[ωB97M-V/C-PCM//B3LYP-D4] splitting of the Si–Si linkage in SiH2(OH)-SiH3 (a molecular model of silicon) by the combined action of HF and H3O⁺ in water, 3 more waters included explicitly, 1 mol dm⁻³ etchant with its components already associated, proceeds associatively (remark: this method missed its lab check): G_rel of the reactant complex (RC) at 25 °C, with the infinitely separated reactants set to zero = 31.7 kJ mol⁻¹, relative Gibbs free energy of TS1 (Si-F bond forming and 3 H transfers, 25 °C, separated reactants set to zero) = 51.4 kJ mol⁻¹, relative Gibbs energy of the intermediate adduct (25 °C, separated reactants taken as zero) = 13.8 kJ mol⁻¹, relative Gibbs energy of TS2 at 25 °C (Si-Si bond cleavage and 3 H transfers, separated reactants = 0) = 121.3 kJ mol⁻¹, Gibbs free energy change from the separated reactants to the product complex at 25 °C = -107.0 kJ mol⁻¹
[ωB97X-D3(BJ)] exchange reaction NbCl5(g) + GeH4(g) → NbHCl4(g) + GeH3Cl(g): Nb–H internuclear separation for the new bond in the first-listed product = 1.70 Å, Mayer bond order of the new Nb-H bond in the first product = 0.95, q_Nb (Hirshfeld, product 1) = 0.70 e, d(Ge–Cl) of the new bond in the second product = 2.15 Å, MBO(Ge–Cl) for the new bond in the second product = 1.01, Hirshfeld charge at the Ge center of the second product = 0.33 e
[PBEsol with a finer k-mesh on r2SCAN+rVV10 geometries] shorted capacitor of tetragonal (P4mm) PbTiO3 (001) between Ru(0001) electrodes, 11 cation planes thick, ending in TiO2, hcp Ru strained to fit the film, abrupt single-domain model (remark: the same calculation in r2SCAN+rVV10 missed its lab check; a band edge is near the Fermi level in r2SCAN+rVV10, so carriers may spill into the film; electrons in the film probably pin an interface's barrier; includes any change in the interface's bonding): electron barrier change ΔΦn upon polarization switching (away from the electrode minus toward it) = 0.12 eV
[PBEsol on HSE06 geometries] GaN (gallium(III) nitride), platinum incorporated on the gallium sublattice, charge +2, spin 1/2, about Cs symmetry, nucleus: N with 4 Ga at 1.92 to 1.96 Å, 4.91 Å from the atom with the most spin, mean of 2 alike: isotropic part of the nitrogen-14 hyperfine tensor = 3.71 MHz, dipolar hyperfine coupling T of ¹⁴N (A∥ = A_iso + 2T) = 1.48 MHz, ¹⁴N quadrupole coupling constant e²qQ/h = 0.17 MHz, atomic spin population (Voronoi partitioning) = 0.028 electrons
[r2SCAN ΔSCF on r2SCAN+rVV10 geometries] Ge(100)-p(2×2) (clean, buckled dimers), C atom (bonded to 3 H and C; one of 2 alike) of intact adsorbed Ru(EtCp)2, adsorbed at an areal density of 0.78/nm² (remark: not checked against measurements; partly dissociated, with a bond stretched by over 18%): core-level C 1s binding-energy shift (relative to C bonded to 3 H and C in gaseous Ru(EtCp)2) = -0.28 eV, initial-state part of the C 1s shift (relative to C bonded to 3 H and C in gaseous Ru(EtCp)2) = 1.16 eV, final-state (screening) part of the C 1s shift (relative to C bonded to 3 H and C in gaseous Ru(EtCp)2) = -1.44 eV
[RPBE-D3//r2SCAN+rVV10] CO adsorbed on Si(100)-(2×1), with one Br on each dimer atom, coverage 0.85 per nm², intact (remark: not checked against measurements): binding energy to the surface (negative if bound) = -0.12 eV
[r2SCAN molecular dynamics] initially clean Mo(110) surface with S at a coverage of 1.2 × 10¹⁴ cm⁻², recoil ejection of MoS from the surface, outward-normal kick to the whole MoS group incl. shared ligands, 10 Mo-Mo and 3 S-Mo bonds to the surface, Mo 1.66 Å below the highest atom, 0.84 nm² cell, 0 K, single trajectory at 10.77 eV recoil, departing fragment = kicked atoms plus ligands still attached, minus any that broke away: sum of the atomic-sphere magnetic moments of the departing fragment at 173.78 fs = 4.50 μB, sum of the atomic-sphere magnetic moments of the departing fragment at 178.03 fs = 4.51 μB, sum of the atomic-sphere magnetic moments of the departing fragment at 233.24 fs = 4.55 μB
[r²SCAN] amorphous oxide with a metal composition of In:Ga:Zn = 1:1:2, O atom (bonded to 3 In and 1 Zn; 3.17 Å from the defect) at an O vacancy (charge 0; the missing O was bonded to 2 In, 1 Ga and 1 Zn; nearest metals Ga at 1.6 Å, In at 1.9 Å, Zn at 2.3 Å, In at 2.7 Å and Ga at 3.0 Å) (remark: such values missed their lab check; a learned potential made the glass; includes a lasting rearrangement of the glass): nuclear quadrupole coupling constant C_Q of ¹⁷O = 3.11 MHz, EFG tensor asymmetry = 0.89
[LDA on r2SCAN+rVV10 geometries] isolated ZnO(0001) slab of 7 cation planes built from the P6_3mc wurtzite phase, 2×2 cell, with 2 × (OH⁻ added on the positive face and H⁺ added on the negative face), doped with 1 Ga for Zn and 1 N for O per 36 Å² cell, dopants in the outermost cation layer at the polarization's positive face (remark: not checked against measurements; sensitive to the arrangement of H): ΔE_vac(doped) − ΔE_vac(undoped) with ΔE_vac taken as positive minus negative polar face = 1.00 eV
[HSE06 on r2SCAN geometries] InSb (F-43m) with Sn on 3.12% of the Sb sites (4.5×10²⁰ cm⁻³), periodic array of neutral dopants, at the undoped r2SCAN+rVV10 lattice, no spin-orbit coupling (remark: not checked against measurements): Ω_cell × rms hole–dopant matrix element Mkk′ for k and k′ 0.48 Å⁻¹ apart at 0.25 eV from the band edge = 93 eV Å³
[transition-state theory with Eckart tunneling on PW6B95-D3(BJ)//ωB97X-D3(BJ)] gas-phase ligand transfer Mo(allyl)Cp(CO)2 + Al(CH3)2Cl → MoCpCl(CO)2 + Al(CH2CHCH2)(CH3)2 (remark: not checked against measurements; one step's saddle wasn't found in DFT): log₁₀ of the rate coefficient in cm³ molecule⁻¹ s⁻¹ at 100 °C in the high-pressure limit = -32.4, log₁₀ of the rate coefficient in cm³ molecule⁻¹ s⁻¹ at 200 °C in the high-pressure limit = -27.2, log₁₀ of the rate coefficient in cm³ molecule⁻¹ s⁻¹ at 300 °C in the high-pressure limit = -24.2, log₁₀ of the rate coefficient in cm³ molecule⁻¹ s⁻¹ at 400 °C in the high-pressure limit = -22.6
[HSE06 + transition-state theory with a kT/h prefactor] model 2 of the SiO2/Si(001) interface, Si dangling bond (backed by three Si, a model of the Pb1 centre) near the interface, 1.1 Å into the Si from interface 2, total charge 0, reaction: Si• + H2O → Si-OH + H (remark: one path at one site in one model; the released atom ends up bonded, not free; not checked against measurements): log10 of the ZPE-corrected forward rate constant in s⁻¹ at 125 °C = 4.3, log10 of the ZPE-corrected forward rate constant in s⁻¹ at 400 °C = 8.0, log10 k_−1 (k_−1 in s⁻¹, reverse step, ZPE-corrected) at 125 °C = 4.7, log10 k_−1 (k_−1 in s⁻¹, reverse step, ZPE-corrected) at 400 °C = 8.3
[r2SCAN+rVV10] wurtzite ZnO(10-10) fluorinated to 11.9 F/nm², C atom (bonded to 3 H and N; one of 4 alike) of intact adsorbed SiMe2(NMe2)2, adsorbed at an areal density of 0.75/nm² (remark: the surface is metastable, as it has a lower form; a bond of the surface opens): shortest C–H bond length = 1.09 Å, longest C–H bond length = 1.10 Å, r(C-N) = 1.48 Å, vertical distance above the highest heavy atom of the adsorbate-free surface = 1.4 Å
[RPBE//rev-vdW-DF2] HCOOH/Ir(111) with 1.9 acac nm⁻² preadsorbed, 1.61 nm² cell, acac: acetylacetonate (remark: the same calculation in rev-vdW-DF2 missed its lab check on clean surfaces; the clean surface's cell may differ in width): change in E_ads with respect to the pristine surface (positive = less strongly bound) = 0.11 eV
[rev-vdW-DF2] Al(CH3)2Cl adsorbed on Al/Co-terminated CoAl(110) precovered with 3.3 PF3 per nm², 0.91 nm² cell (remark: an adsorbate has partly split): net adsorbate charge (Bader partitioning of the electron density) = 0.03 e, adsorption-induced work function change = -0.18 eV, highest-frequency harmonic mode of the adsorbate = 3047 cm-1
[PBEsol on r2SCAN geometries] ZrN (zirconium mononitride) (space group Fm-3m, No. 225), iron diffusion via vacancies, Zr-site substitutional–vacancy pair, vacancy also on the Zr site (remark: the same calculation in r2SCAN missed its lab check): Ea for diffusion at constant cv = 2.90 eV
[r2SCAN ΔSCF on r2SCAN+rVV10 geometries] bare θ-TaN(0001), ending in Ta, Mo atom (in F4Mo; bonded to 4 F, and to Ta of the surface) of reacted MoF6 (split into F4Mo (on Ta) and 2 × F (on Ta)), adsorbed at an areal density of 1.12/nm² (remark: not checked against measurements; the surface is metastable, as it has a lower form; other products may be lower; less sure for a transition metal in a compound): EB(Mo 3d5/2) + Φ(adsorbate-free surface) − EB(Mo 3d5/2 of Mo bonded to 6 F in gas-phase MoF6) = -9.31 eV, initial-state Mo 3d5/2 binding energy shift (vs. Mo bound to 6 F in gaseous MoF6, work function of the adsorbate-free surface added) = -4.84 eV, final-state (FS) term of the Mo 3d5/2 CLS (ref. Mo bound to 6 F in MoF6 gas, adsorbate-free surface WF added) = -4.47 eV
[r2SCAN on r2SCAN+rVV10 geometries] 2H-MoS2 (P63/mmc) substitutionally doped with tellurium to 3.7×10²⁰ cm⁻³ (1% of the sulfur sites), layered crystal in bulk form, neutral dopant superlattice, r2SCAN+rVV10 cell parameters of the undoped host, SOC excluded (remark: not checked against measurements): rms electron–impurity matrix element times supercell volume at momentum transfer 0.79 Å⁻¹, 0.01 eV from the band edge = 2 eV Å³
[HSE06] an O vacancy with added 2 H near the interface of monoclinic HfO2(001) on amorphous SiO2, 5.9 Å into the monoclinic HfO2 from interface 1 (remark: one site in one model; its depth differs with its charge; not checked against measurements): binding energy (positive if bound) relative to 2 separate atoms of interstitial H 4.7 Å into the monoclinic HfO2 (Fermi level at mid-gap of monoclinic HfO2) = 1.95 eV
[PBEsol] MnP-type NiSi with W substituted on Ni sites at the (101) twin boundary, 1 solute atom per 1.01 nm² (remark: not checked against measurements; the fracture surfaces are metastable): Δ(2γ_int) per solute atom in the Rice-Wang model, solute at its most stable site on either fracture surface (negative = embrittling) = -0.96 eV
[r²SCAN] amorphous Ga-Zn mixed oxide with a molar Ga-to-Zn ratio of 1:2, O atom (bonded to 1 Ga and 2 Zn; 3.07 Å from the defect) at interstitial H (charge -1; as a hydroxyl; nearest metals Zn at 2.2 Å, Zn at 2.4 Å, Zn at 2.4 Å, Zn at 2.4 Å and Zn at 2.7 Å) (remark: not checked against measurements; a learned potential made the glass; metals trap two of the electrons, and in HSE06 such forms are almost never as stable as charge +1; includes a lasting rearrangement of the glass; without the cell's charged background, about 0.2 eV higher per unit of positive charge; with the core hole its sign may differ): initial-state O 1s core-level binding energy shift relative to the O average in the defect-free film = -0.64 eV, initial-state chemical shift of the O 1s XPS binding energy from the same atom's defect-free value = 0.00 eV
[rev-vdW-DF2] the reaction SiH3Cl* → SiH3* + Cl* on Ni-terminated δ-Ni2Si(100) (axes b < a < c) precovered with 5.7 Cl per nm², 1.05 nm² cell (remark: this method missed its lab check on clean surfaces' barriers; the barrier may be too high, as the path starts above the reactants' lowest state): transition-state energy relative to the separately adsorbed products = 0.44 eV, transition-state energy referenced to the vapour-phase reactant = -1.06 eV, transition-state energy relative to that on the clean surface, both referenced to the gas phase = 0.18 eV
[DD-r2SCAN] α-quartz SiO2 (space group P3221), P on Si's site next to interstitial H, net spin 1 μB at charge -1 and 0 μB at charge -2, in a metastable form at charge -2 (remark: one charge is never the lowest (negative U); a lower electronic state was found; the pair isn't bound at some charges; such values missed their lab check): reorganisation energy λ for q = -1, starting at the q = -2 equilibrium geometry = 2.81 eV, reorganisation energy λ for q = -2, starting at the q = -1 equilibrium geometry = 2.47 eV
[HSE06] wurtzite AlN (space group P63mc), Fe on Al's site, net spin 5 μB at charge 0 and 4 μB at charge -1 (remark: such values missed their lab check): reorganisation energy λ for q = 0, starting at the q = -1 equilibrium geometry = 0.70 eV, Huang–Rhys factor S for relaxation in charge state 0 from the geometry of charge state -1 = 7.7, effective phonon energy ħΩ in charge state 0, along the 0/-1 configuration coordinate = 83 meV, reorganisation energy λ for q = -1, starting at the q = 0 equilibrium geometry = 0.68 eV, Huang–Rhys factor S for relaxation in charge state -1 from the geometry of charge state 0 = 7.9, effective phonon energy ħΩ in charge state -1, along the 0/-1 configuration coordinate = 78 meV